Computed values

We ran r2SCAN on polar orthorhombic (Pca21) ZrO2 with Ca on 6.25% of the cation sites and Nb on 12.5% of the cation sites (stress-free, one quasi-random Zr26Nb4Ca2O64 cell, uniform polarization reversal with oxygen crossing the cation planes, through Pbcm) (remark: the same calculation in r2SCAN+rVV10 missed its lab check; real films switch at far lower fields) and found that its ideal coercive field from the steepest point of the switching energy profile, forward is 14.4 MV/cm and its ideal coercive field from the steepest point of the switching energy profile, backward is 17.6 MV/cm.
We ran r2SCAN+rVV10 on MeOH adsorbed on bare anatase TiO2(001) (coverage 0.78 per nm², reacted: split into CH3O (on Ti) and H (on O), 1 O-H bond opened) (remark: the real surface's reconstruction is left out; the surface is metastable, as it has a lower form; other products may be lower) and found that its energy change on reactive adsorption of the gas-phase molecule (negative if exothermic) is -2.34 eV.
We ran B3LYP-D4/C-PCM on the second transition state for Sc–N bond cleavage by aqueous F⁻ in the ScN cluster model ScCl2(H2O)-NHSc(OH)2(H2O) (3 further explicit waters, etchant at 1 mol/L, a path on which the metal first binds the new group; at this point: Sc-N breaks and H transfer) and found that its r(Sc–N_leaving) is 2.600 Å and its modulus of the imaginary frequency ω_i is 1108 cm^-1.
When a Zn atom (with a share of the trapped electrons; neighbours O at 1.90 and 2.01 Å; nearest metal In at 2.55 Å; 1.17 Å from the defect) at an O vacancy (charge 0; the missing O was bonded to 1 In and 2 Zn; nearest metals Zn at 1.2 Å, In at 1.8 Å, Zn at 2.5 Å, Zn at 3.3 Å and Zn at 3.3 Å) in amorphous oxide with a metal composition of In:Ga:Zn = 2:1:3 is calculated with HSE06 on r2SCAN geometries (remark: such values missed their lab check; a learned potential made the glass), the nuclear quadrupole coupling constant C_Q of ⁶⁷Zn is 45.6 MHz and the asymmetry η_Q of the quadrupole coupling tensor is 0.59.
We ran PBEsol ΔSCF on r2SCAN+rVV10 geometries on an N atom (in C2H6N; bonded to 2 C, and to 2 Zn of the surface) of the adsorbed product of the step ZrCp(NMe2)3 → Zr(C5H5)(NMe2)2* + NMe2* on ZnO(10-10) (wurtzite, clean surface) (coverage 0.75 per nm²) (remark: its lab check passed, but had no case like this; the product may have lower forms) and found that its N 1s core ionization energy (relative to the vacuum level of the surface with no adsorbate, calibrated using one experimental peak) is 403.07 eV.
When an O atom (bonded to 1 Ga at 1.95 Å, 1 W at 1.96 Å and 1 Zn at 2.00 Å; bonded to the added W; 1.6 Å into the amorphous InGa3Zn2O8 from the interface) at W on Ga's site with added H (charge +4; 2.5 Å into the amorphous InGa3Zn2O8 from the interface) in a stack of a-Al2O3-coated a-InGa3Zn2O8 is calculated with PBEsol ΔSCF on HSE06 geometries (remark: atoms' shifts narrowly missed their lab check; one small model of the interface; includes a wider rearrangement of the stack; an unsure alignment; a lower structure may be missing), the O 1s chemical shift relative to the same atom in the absence of the defect is 0.92 eV, the initial-state O 1s binding energy shift relative to the same atom in the defect-free structure is 1.20 eV and the final-state contribution to the O 1s core-level shift relative to the same atom without the defect is -0.28 eV.
We ran r2SCAN+rVV10 on a parallel bilayer of MoSi2N4 sliding from AbBcBbA BcCaCcB to AbBcBbA CaAbAaC stacking (under a vertical pressure of 4 GPa, sites lettered from the bottom, anions in capitals) (remark: not checked against measurements) and found that its γ_DW (shear, Frenkel-Kontorova) is 2.341 eV/nm, its tensile DW energy (FK model) is 3.925 eV/nm and its tensile domain wall thickness in the FK model is 8.41 nm.
We ran HSE06 on a tantalum-for-silicon substitution (TaSi) in 4H-SiC (4H polytype, charge -1, spin 1, on the quasi-cubic site of Si, about C3v symmetry, nucleus: Ta with 5 C at 2.07 to 2.77 Å, part of the defect and with the most spin) (remark: transition-metal guests' couplings missed their lab check; much of the isotropic part may be the PAW potential's error; the PAW potential made test molecules' isotropic parts too large; the orbital term is left out, and may be large; the isotropic part lacks core polarization; in a test radical the isotropic part was over 25% off the all-electron value) and found that its isotropic hyperfine interaction parameter for tantalum-181 is -196 MHz.